Simulation summary

Ti5Si3 [P63/mcm], Ar interstitial migration, along the [001] axis of maximum diffusivity
functional: r2SCAN + harmonic transition-state theory
remark: not checked against measurements; one saddle of the network is mostly a move of host atoms, with an assumed prefactor
log10 of the diffusion coefficient in m²/s at 100 °C: -36.8
log10 of the diffusion coefficient in m²/s at 400 °C: -23.4
log10 of the diffusion coefficient in m²/s at 800 °C: -17.2
activation energy for diffusion from the Arrhenius slope at 400 °C: 2.22 eV
log₁₀ of the diffusivity prefactor in m²/s at 400 °C: -6.8